Computed values

NaLuTe2 (space group R-3m)
functional: PET-OMAD-S+D3(BJ) (machine-learned potential)
lowest optical phonon at the zone centre (negative if imaginary): 91.15 cm⁻¹

C14H8S6 (space group P2_1/c), 4 GPa
functional: PET-OMat-S+D3(BJ) (machine-learned potential)
lowest optical phonon at the zone centre (negative if imaginary): 14.12 cm⁻¹